Calculated properties

wurtzite GaN (#186), P-Ga pair (P_N–Gaᵢ), charge +1, C1 symmetry | RPBE at r2SCAN's lattice | mean P–Ga distance (defect P to 5 Ga neighbours) 2.281 Å